Calculated properties

Q: What does r2SCAN give for BaCaCu2Zn2 (P-3m1, No. 164)?
A: The resistivity times mean free path along worst axis is 39.0 ×10⁻¹⁶ Ω m².

Q: What does r2SCAN give for SrAgZn2Al (Imm2, No. 44)?
A: The resistivity times mean free path along worst axis is 16.6 ×10⁻¹⁶ Ω m².

Q: What does r2SCAN give for Zr3TiAs2 (Immm)?
A: The resistivity times mean free path along worst axis is 47.0 ×10⁻¹⁶ Ω m².

Q: What does r2SCAN give for La6RuIr (R-3, No. 148)?
A: The resistivity times mean free path along worst axis is 30.7 ×10⁻¹⁶ Ω m².

Q: What does r2SCAN give for MgRu2B2 (P4/mbm, No. 127)?
A: The resistivity times mean free path along worst axis is 23.8 ×10⁻¹⁶ Ω m².

Q: What does r2SCAN give for TmPtP (P-6m2, No. 187)?
A: The resistivity times mean free path along worst axis is 18.5 ×10⁻¹⁶ Ω m².

Q: What does r2SCAN give for Sr3Rh4Sb4 (Immm, No. 71)?
A: The resistivity times mean free path along worst axis is 55.5 ×10⁻¹⁶ Ω m².

Task: estimate the r2SCAN result for Ba3CaSb2O6 (P-3m1, No. 164).
Answer: resistivity times mean free path along worst axis 291 ×10⁻¹⁶ Ω m²

Q: What does r2SCAN+U give for Cu2CoFe3(PO4)6 (P1)?
A: The resistivity times mean free path along worst axis is 357 ×10⁻¹⁶ Ω m² and the spin polarisation of current is 91 %.

Q: What does r2SCAN give for LaPt2CuZn (I-4m2, No. 119)?
A: The resistivity times mean free path along worst axis is 18.5 ×10⁻¹⁶ Ω m².

Task: estimate the r2SCAN result for CrB-type SrSi (Cmcm).
Answer: resistivity times mean free path along worst axis 95.3 ×10⁻¹⁶ Ω m²

Task: estimate the r2SCAN result for Ni8As2P (C2/m, No. 12).
Answer: resistivity times mean free path along worst axis 22.9 ×10⁻¹⁶ Ω m²